{"formula": "Y2PdAg", "sg": "P4/mmm", "xc": "r²SCAN", "interband imaginary permittivity ε″ at 3 eV": 4.7, "interband imaginary permittivity ε″ at 5 eV": 8.4}
{"formula": "MoMnCo4", "sg": "F-43m", "xc": "r²SCAN", "interband imaginary permittivity ε″ at 3 eV": 24, "interband imaginary permittivity ε″ at 5 eV": 8.7}
{"formula": "Sr3Pd6In2", "sg": "Im-3m", "xc": "r²SCAN", "interband imaginary permittivity ε″ at 3 eV": 9.4, "interband imaginary permittivity ε″ at 5 eV": 3.2}
{"formula": "TaFe2Ru", "sg": "P4mm", "xc": "r²SCAN", "interband imaginary permittivity ε″ at 0.5 eV": 37, "interband imaginary permittivity ε″ at 0.75 eV": 47, "interband imaginary permittivity ε″ at 1 eV": 63, "interband imaginary permittivity ε″ at 1.25 eV": 38, "interband imaginary permittivity ε″ at 1.5 eV": 35, "interband imaginary permittivity ε″ at 2 eV": 32}
{"formula": "Sr3Mg2Zn4", "sg": "C2/m", "xc": "r²SCAN", "interband imaginary permittivity ε″ at 0.5 eV": 104, "interband imaginary permittivity ε″ at 0.75 eV": 55, "interband imaginary permittivity ε″ at 1 eV": 36, "interband imaginary permittivity ε″ at 1.25 eV": 26, "interband imaginary permittivity ε″ at 1.5 eV": 17, "interband imaginary permittivity ε″ at 2 eV": 12}
{"formula": "La2Rh4GaSi3", "sg": "P-4m2", "xc": "r²SCAN", "interband imaginary permittivity ε″ at 0.5 eV": 61, "interband imaginary permittivity ε″ at 0.75 eV": 55, "interband imaginary permittivity ε″ at 1 eV": 45, "interband imaginary permittivity ε″ at 1.25 eV": 26, "interband imaginary permittivity ε″ at 1.5 eV": 19, "interband imaginary permittivity ε″ at 2 eV": 14}
{"formula": "LaMgAl", "sg": "P-62m", "xc": "r²SCAN", "interband imaginary permittivity ε″ at 3 eV": 8.6, "interband imaginary permittivity ε″ at 5 eV": 6.2}
{"formula": "BaPd2In", "sg": "Pmmn", "xc": "r²SCAN", "interband imaginary permittivity ε″ at 0.5 eV": 51, "interband imaginary permittivity ε″ at 0.75 eV": 40, "interband imaginary permittivity ε″ at 1 eV": 18, "interband imaginary permittivity ε″ at 1.25 eV": 14, "interband imaginary permittivity ε″ at 1.5 eV": 18, "interband imaginary permittivity ε″ at 2 eV": 9.5}
{"formula": "BaPtSb2", "sg": "Cmcm", "xc": "r2SCAN+rVV10", "interband imaginary permittivity ε″ at 0.5 eV": 45, "interband imaginary permittivity ε″ at 0.75 eV": 38, "interband imaginary permittivity ε″ at 1 eV": 20, "interband imaginary permittivity ε″ at 1.25 eV": 16, "interband imaginary permittivity ε″ at 1.5 eV": 14, "interband imaginary permittivity ε″ at 2 eV": 15}
{"formula": "Hf2CoRh", "sg": "P4/mmm", "xc": "r²SCAN", "interband imaginary permittivity ε″ at 3 eV": 15, "interband imaginary permittivity ε″ at 5 eV": 13}
{"formula": "Au2PdSn", "sg": "P4/mmm", "xc": "r²SCAN", "interband imaginary permittivity ε″ at 0.5 eV": 49, "interband imaginary permittivity ε″ at 0.75 eV": 32, "interband imaginary permittivity ε″ at 1 eV": 22, "interband imaginary permittivity ε″ at 1.25 eV": 18, "interband imaginary permittivity ε″ at 1.5 eV": 15, "interband imaginary permittivity ε″ at 2 eV": 11}
{"formula": "Ni12Sn3Sb", "sg": "P4/mmm", "xc": "r²SCAN", "interband imaginary permittivity ε″ at 0.5 eV": 29, "interband imaginary permittivity ε″ at 0.75 eV": 59, "interband imaginary permittivity ε″ at 1 eV": 86, "interband imaginary permittivity ε″ at 1.25 eV": 60, "interband imaginary permittivity ε″ at 1.5 eV": 44, "interband imaginary permittivity ε″ at 2 eV": 18}
{"formula": "Sr2Ag6InGa", "sg": "C2/m", "xc": "r²SCAN", "interband imaginary permittivity ε″ at 0.5 eV": 111, "interband imaginary permittivity ε″ at 0.75 eV": 71, "interband imaginary permittivity ε″ at 1 eV": 39, "interband imaginary permittivity ε″ at 1.25 eV": 26, "interband imaginary permittivity ε″ at 1.5 eV": 17, "interband imaginary permittivity ε″ at 2 eV": 12}
{"formula": "ThAu2Ge2", "sg": "I4/mmm", "xc": "r²SCAN", "interband imaginary permittivity ε″ at 3 eV": 15, "interband imaginary permittivity ε″ at 5 eV": 8.5}
{"formula": "YScPd", "sg": "Pnma", "xc": "r²SCAN", "interband imaginary permittivity ε″ at 3 eV": 8.6, "interband imaginary permittivity ε″ at 5 eV": 9.1}
{"formula": "CaYCo4P4", "sg": "P4/mmm", "xc": "r²SCAN", "interband imaginary permittivity ε″ at 3 eV": 9.7, "interband imaginary permittivity ε″ at 5 eV": 9.0}